DFT results

[LDA] Co5Ni2In11 [P1]: bulk modulus = 113 GPa
[r²SCAN] Mn3RuSi [P4/nmm]: density = 7.29 g/cm³, energy above competing phases = 49 meV/atom, cohesive energy = 4.45 eV/atom, states at Fermi level = 0.46 per eV per atom
[r²SCAN] CaCo3Cu5 [P2/m] (remark: the magnetic order is undecided): net magnetic moment = 0.62 μB/atom
[diffusion Monte Carlo on cohesion (with LDA's fixed nodes, against r2SCAN+rVV10)] C5H4 [P1]: correction by diffusion Monte Carlo to the cohesive energy = -0.03 eV per atom